DFT results

r2SCAN on HSE06 geometries gives the O_i–V_Si center in beta-trisilicon tetranitride (charge -3, spin 1/2, about Cs symmetry, nucleus: N with 1 O at 1.33 Å and 2 Si at 1.75 Å, 1.33 Å from the atom with the most spin) (remark: in a test radical the isotropic part was over 25% off the all-electron value) an isotropic ¹⁴N hyperfine coupling a of 27.5 MHz and an axial ¹⁴N hyperfine coupling b (A∥ = a + 2b) of 14.4 MHz.